Computed values

With r²SCAN+rVV10, we obtain for Bi2GeS4 in R3m a net spin moment of 0.00 Bohr magnetons per atom.

Calculations on Sr3Ni4As4 in C2/m with DFT (r2SCAN) yield a density of 6.21 g/cc, an E_hull (compound itself excluded from the hull) of 42 meV/atom, a cohesive energy of 4.00 eV per atom and a DOS(EF) of 0.61 per eV per atom.

With Boltzmann equation in PET-OMat, on a structure that the potential relaxed and DFT didn't, we obtain for FeCo2O4 in Imma (temperature: 300, grain: 50) an average phonon linewidth-to-frequency ratio at 300 K from the Boltzmann transport equation with a machine-learned interatomic potential of 0.82 %, a relative weight of the Wigner coherence term in κ_lat at 300 K (BTE with an ML interatomic potential) of 1.05 %, a four-phonon scattering fraction for heat-carrying phonons at 300 K (BTE, MLIP) of 2.9 % and a Λ at κ_cum/κL = 0.5 (MLP-based phonon BTE, 300 K) of 111.0 nm.

Calculations on MgSbF5 in P2_1/c with DFT (r2SCAN) yield a net spin moment of 0.00 Bohr magnetons per atom.

With DFT (r2SCAN), we obtain for Ce2In3Ge3 in Pmmm a density of 7.55 g/cc, an E_hull (compound itself excluded from the hull) of 28 meV/atom, a cohesive energy of 3.85 eV per atom and a DOS(EF) of 0.76 per eV per atom.

With DD-RSH-CAM with spin-orbit coupling, we obtain for WCaO4 in I4_1/a a calculated band gap of 7.22 eV.

Calculations on CdBeS2 in I-42d with Boltzmann equation in r²SCAN yield a fraction of the phonon thermal conductivity carried by interband tunneling at 300 K (r2SCAN BTE) of 1.00 %, a κL,max/κL,min at 300 K (r2SCAN, BTE) of 1.36, a lowest principal lattice thermal conductivity at 300 K from the phonon Boltzmann equation with r2SCAN force constants of 7.29 W/mK, a mean relative spectral width of the phonon modes at 300 K from Boltzmann transport theory at the r²SCAN level of 1.20 % and an average lattice thermal conductivity at 300 K (r2SCAN) of 9.03 W/mK.

Calculations on laihunite (Fe3Si2O8) with Boltzmann equation in r²SCAN (remark: without scattering by spins) yield a κL,max/κL,min at 300 K (r2SCAN, BTE) of 1.56, a lowest principal lattice thermal conductivity at 300 K from the phonon Boltzmann equation with r2SCAN force constants of 4.22 W/mK and an average lattice thermal conductivity at 300 K (r2SCAN) of 5.64 W/mK.

Calculations on Cr4PdMnS8 in F-43m with DFT (r2SCAN) yield a cell volume per atom of 18.1 Å³ per atom.

Calculations on In2CuPS2 in I-4m2 with r²SCAN+rVV10 yield a fully quasi-harmonic mean linear thermal expansivity at T = 300 K computed with r2SCAN of 7.2 ppm/°C, an absolute ratio of negative- to positive-Grüneisen mode contributions to thermal expansion at 300 K, calculated with r²SCAN of 18 %, a r2SCAN linear thermal expansion coefficient (LTEC) along the direction of maximum expansion at 300 K of 7.9 ppm/°C, a minimum eigenvalue of the thermal expansion tensor at T = 300 K calculated with r2SCAN of 4.8 ppm/°C and a minimum axial CTE at 300 K (r2SCAN+vdW) of 4.8 ppm/°C.

Calculations on brownmillerite Al2Ca2O5(010) with DFT (r2SCAN) yield a surface energy per unit area of 1.62 J/m2.

With DFT (r2SCAN), we obtain for TaSrN2 in R-3m a bulk modulus of 197 GPa.